Simulation summary

Formula & Symmetry & System & Method & Remark & Result \\
\hline
gas-phase abstraction Ni(tmeda)Cl2 + H → Ni(CH3N(CH3)CH2CHN(CH3)CH3)Cl2 + H2 & - & tmeda: tetramethylethylenediamine & ωB97M-V//ωB97X-D3(BJ) & this method missed its lab check on transition metals' reaction enthalpies; spin-contaminated & enthalpy change of the reaction at 298 K -56.0 kJ/mol; free enthalpy of reaction Δ$_{r}$G at 100 °C and 1 bar -68.5 kJ/mol; free enthalpy of reaction Δ$_{r}$G at 200 °C and 1 bar -71.6 kJ/mol; free enthalpy of reaction Δ$_{r}$G at 300 °C and 1 bar -74.7 kJ/mol; free enthalpy of reaction Δ$_{r}$G at 400 °C and 1 bar -77.8 kJ/mol \\
Rh$_{5}$Si$_{3}$ & #55 & r2SCAN cell and atomic positions, with b > a > c & LAK & - & specific Sharvin conductance, (001) plane 0.435 ×10¹⁵ S/m²; specific Sharvin conductance, (100) plane 0.443 ×10¹⁵ S/m²; specific Sharvin conductance, (010) plane 0.320 ×10¹⁵ S/m²; specific Sharvin conductance, (110) plane 0.412 ×10¹⁵ S/m²; specific Sharvin conductance, (101) plane 0.434 ×10¹⁵ S/m²; specific Sharvin conductance, (011) plane 0.427 ×10¹⁵ S/m² \\
gas-phase proton-transfer reaction B(CH$_{3}$)$_{3}$ + HCl → BCl(CH$_{3}$)$_{2}$ + CH$_{4}$ & - & - & transition-state theory with Eckart tunneling on CCSD(T)//ωB97X-D3(BJ) & the same calculation in ωB97M-V missed its lab check on rates & log10 of the high-pressure-limit rate constant (cm³ molecule⁻¹ s⁻¹) at 100 °C -25.3; log10 of the high-pressure-limit rate constant (cm³ molecule⁻¹ s⁻¹) at 200 °C -22.8; log10 of the high-pressure-limit rate constant (cm³ molecule⁻¹ s⁻¹) at 300 °C -21.1; log10 of the high-pressure-limit rate constant (cm³ molecule⁻¹ s⁻¹) at 400 °C -19.8 \\
NH(ads) + O(ads) → OH(ads) + N(ads) on Al-terminated Al$_{3}$Ti(110) & - & - & harmonic transition-state theory on r2SCAN+rVV10//rev-vdW-DF2 & the same calculation in rev-vdW-DF2 missed its lab check on barriers & log10 of the forward rate constant in s⁻¹ at 200 °C, per site at unit coverages 0.6; log10 of the forward rate constant in s⁻¹ at 300 °C, per site at unit coverages 2.9; log10 of the forward rate constant in s⁻¹ at 400 °C, per site at unit coverages 4.5; common logarithm of the rate constant of the back reaction in s⁻¹ per site, at 300 °C and unit coverages 13.1 \\
H-covered Si(001)-2×1 with unrebonded SB steps & - & reaction H* + H* → H2(g) (recombinative desorption) at two neighbouring atoms of a step's edge (Si-H and Ge-H), 4.73 nm² cell & HSE06-D3(BJ)//r2SCAN+rVV10 & r2SCAN+rVV10 missed its lab check on barriers; a spin crossing wasn't calculated; a state with two lone dangling bonds may have a lower, spin-polarized form & activation energy barrier (E$_{a}$) 2.19 eV; activation energy of the reverse reaction starting from the adsorbed products 0.03 eV \\
MgO & Fm-3m & recoiling O atom, bonded to 6 Mg, 184-atom cell at 0 K, kicked about 3° off [111], 53° from pointing at a bonded neighbour, on a line that passes 0.2 Å from the Mg atom 3.6 Å ahead, one trajectory after a recoil of 67.5 eV & r2SCAN molecular dynamics & - & E$_{kin}$ of the PKA at 28.15 fs 1.65 eV; E$_{kin}$ of the PKA at 41.48 fs 0.94 eV; E$_{kin}$ of the PKA at 63.78 fs 0.05 eV; E$_{kin}$ of the PKA at 93.21 fs 0.64 eV; E$_{kin}$ of the PKA at 138.66 fs 0.00 eV; E$_{kin}$ of the PKA at 208.02 fs 0.15 eV \\
Cl-covered Si(001)-2×1, strained by −1.5% in its plane & - & reaction H2(g) + Cl* → H* + HCl(g) (exchange with a surface group; the two bonds swap partners) at a surface Si atom, 2.29 nm² cell & r2SCAN+rVV10 & - & H-Si bond length of the newly formed bond in the product 1.49 angstrom \\
clean Cu(111) & - & reaction Zr(NMe2)4 → Zr(NMe2)3* + NMe2* (Zr(NMe2)4 = tetrakis(dimethylamido)zirconium) at a full inhibitor layer of acetic acid (bound by AcOH → C2H3O2* + ½ H2; 6.7 per nm²), cell footprint 1.48 nm² & optB88-vdW//r2SCAN+rVV10 & not checked against measurements; a surface atom is drawn up, over an unknown barrier; the inhibitors move aside, over an unknown barrier & final-state energy with products adsorbed, relative to reactants at infinite separation -0.14 eV \\
the gas-phase dissociative ionization e⁻ + MoH5 → MoH4⁺ (rearranged) + H + 2 e⁻ & - & - & ωB97M-V//ωB97X-D3(BJ) & not checked against measurements & reaction threshold energy from thermochemistry at 0 K 10.00 eV \\
gas-phase dissociative ionization e⁻ + IrMeCl2 → IrCl2 + CH3⁺ + 2 e⁻ & - & - & PBE0-D3(BJ)//ωB97X-D3(BJ) & not checked against measurements & reaction threshold energy from thermochemistry at 0 K 12.37 eV \\
alpha-Al$_{2}$O$_{3}$ & #167 & N$_\text{O}$ center, charge -1, C2 symmetry, local vibrational mode: the only one & HSE06 at r2SCAN's lattice & its lab check passed, but had no case like this & harmonic wavenumber ν̃ 948 cm⁻¹ \\
the reaction SiH2CH3* → CH3* + SiH2* on Ni(111) & - & - & optB88-vdW//rev-vdW-DF2 & not checked against measurements & reaction energy relative to isolated adsorbed species, without coadsorbate interactions 0.48 eV \\
Ge(111), with one H on each top Ge atom & - & etch step (*Ge)3GeH + HF(g) + HF(g) → (*Ge)3GeF + HF(g) + H2(g) (HF replacing H, with a second HF as the proton's relay), 1.25 nm² cell & r2SCAN+rVV10 & - & Ge-F distance at the transition state (a bond that the reaction forms) 2.31 Å; F-H distance at the transition state (a bond that the reaction forms) 1.11 Å; H-H distance at the transition state (a bond that the reaction forms) 0.86 Å; F-H distance at the transition state (a bond that the reaction breaks, shorter of two) 1.17 Å; F-H distance at the transition state (a bond that the reaction breaks, longer of two) 1.41 Å; germanium–hydrogen separation in the transition state for the bond that breaks 1.87 angstrom \\
bare Cu(111) versus β-Si3N4(0001) with 6.0 OH and 6.0 NH per nm² & - & initial uptake of HfCl4 after the inhibitor (dimethylamino)trimethylsilane (100 Pa; a layer with a one-molecule gap in each cell wherever it stays), precursor at 10 Pa & transition-state theory on r2SCAN+rVV10 (no better than guessing on published processes) & this method missed its lab check on sticking probabilities; first steps on ideal surfaces, not a film's selectivity; the limits are for a further step that takes 1 s or no time; the slab has a lower form; this approach missed its lab check on selectivity; uptake on hydroxylated Si3N4 is rough & lower limit of log10(uptake rate on Cu(111) / uptake rate on hydroxylated Si$_{3}$N$_{4}$) at 150 °C -3.0; lower limit of log10(uptake rate on Cu(111) / uptake rate on hydroxylated Si$_{3}$N$_{4}$) at 250 °C -5.5; lower limit of log10(uptake rate on Cu(111) / uptake rate on hydroxylated Si$_{3}$N$_{4}$) at 350 °C -7.2; upper limit of the base-10 logarithm of the rate of uptake on Cu(111) relative to that on hydroxylated Si$_{3}$N$_{4}$ at 150 °C 0.0; upper limit of the base-10 logarithm of the rate of uptake on Cu(111) relative to that on hydroxylated Si$_{3}$N$_{4}$ at 250 °C 2.3; upper limit of the base-10 logarithm of the rate of uptake on Cu(111) relative to that on hydroxylated Si$_{3}$N$_{4}$ at 350 °C 2.7 \\
gaseous PbMe2 & - & name: dimethyllead & ωB97M-V//ωB97X-D3(BJ) & - & weight of Pb-centered 6p orbitals in the vertical-ionization hole orbital 40 %; weight of C-centered 2p orbitals in the vertical-ionization hole orbital 34 %; weight of Pb-centered 6s orbitals in the vertical-ionization hole orbital 16 %; weight of H-centered 1s orbitals in the vertical-ionization hole orbital 5 %; root-mean-square radius of the orbital emptied on vertical ionisation 2.0 angstrom \\
vacuum-separated HfO$_{2}$ (011) slab containing 8 cation planes and constructed from the non-centrosymmetric orthorhombic structure (space group Pca2_1) & - & polar c axis, in-plane lattice parameters relaxed, as-cut surface areas, clean surfaces, faces labeled by the as-cut polarization & one-shot HSE06 on r2SCAN+rVV10 orbitals and geometries & not checked against measurements; the film left that phase as it relaxed, and what it became depends on the search; the k-mesh can miss a band edge & ionization potential (IP) on the positive-polarization side 7.63 eV; ionisation energy at the polarisation's negative face 7.63 eV; EA of the positively polarized surface 1.72 eV; electron affinity of the negative polar surface 1.72 eV; theoretical band gap (counting any surface states) 5.90 eV \\
InGaZnO$_{4}$ (amorphous, bare surface) & - & N atom (bonded to H and 2 Si, and to Ga of the surface; donating an H bond to O) of intact adsorbed SiMe3(NHSiMe3), adsorbate coverage of 0.86 per nm² & HSE06 ΔSCF on r2SCAN+rVV10 geometries & not checked against measurements; one small patch, and a learned potential made the glass; a bond of the surface opens & core-level N 1s binding-energy shift (relative to N bonded to H and 2 Si in gaseous SiMe3(NHSiMe3)) 1.58 eV \\
clean Ru(0001) & - & reaction Ru(dmbd)(CO)3 → Ru(dmbd)(CO)2* + CO* (Ru(dmbd)(CO)3 = tricarbonyl(2,3-dimethylbutadiene)ruthenium) at a full inhibitor layer of ethanol (bound by EtOH → C2H5O* + ½ H2; 5.7 per nm²), less one molecule per cell,, cell footprint 1.57 nm² & optB88-vdW//r2SCAN+rVV10 & not checked against measurements; the inhibitors move aside, over an unknown barrier; the top may be a constrained point on the way into the layer & transition-state energy relative to the separated reactants 1.23 eV \\
bare TiN(100) & - & reaction ethanedithiol → C2H5S2* + H* (by S-H scission, with the H going to the surface's N; ethanedithiol = 1,2-ethanedithiol), 1.16 nm² cell & r2SCAN+rVV10 & - & length of the new H-N bond in the product 1.04 angstrom \\
rutile cell of 8 TiO$_{2}$ formula units with 2 Ti replaced with Sc and 1 O atom removed & - & lowest arrangement found, (110) film clamped to the lattice of RuO2, space group Imm2, the ideal rutile cell's axes a ≤ b, single domain at 0 K and fixed strain & DFT-LDA & the same calculation in r2SCAN+rVV10 missed its lab check; for one orientation of the dopants; undoped rutile TiO2 comes out much too soft & lowest principal static dielectric constant 19.2; median eigenvalue of the static permittivity tensor ε$_{s}$ 36.1; maximum static dielectric eigenvalue ε$_{max}$ 42.9 \\
V_O near the interface of m-HfO$_{2}$ (001) over amorphous SiO$_{2}$ & - & z = 0.6 Å into a-SiO$_{2}$ (z = 0 at interface 1), bonding neighbors: 1 Hf, 1 Si & hybrid DFT (HSE06) & one site in one model; shallow levels aren't counted & thermodynamically stable charge state at E$_{F}$ = E$_{VBM}$ of monoclinic HfO$_{2}$ 2 e; stable charge state at E$_{F}$ = E$_{CBM}$ of monoclinic HfO$_{2}$ -1 e \\
SiO2 on Si0.75Ge0.25(001) strained to Si & - & O atom (bonded to 2 Si at 1.62 to 1.64 Å with an angle of 132°; 3.1 Å from the defect's centre; 2.9 Å into the amorphous SiO2 from the interface) at an O vacancy (charge 0; 0.2 Å into the Si0.75Ge0.25 from the interface) in a stack & HSE06 ΔSCF & atoms' shifts narrowly missed their lab check; one small model of the interface; the alloy is an ordered stand-in & O 1s BE shift vs. the same atom without the defect 0.05 eV \\
interstitial In in amorphous Al$_{2}$O$_{3}$ & - & charge +3 e, most stable site in each amorphous cell, cell-averaged & DFT (r2SCAN) & this method missed its lab check; a learned potential made the glass & minimum interatomic distance to In 2.08 angstrom \\
CH on S's site in free-standing monolayer 1T-SnS2 & - & - & rev-vdW-DF2 & not checked against measurements & formation energy when neutral (from graphite, H2 gas and α-S) 3.28 eV \\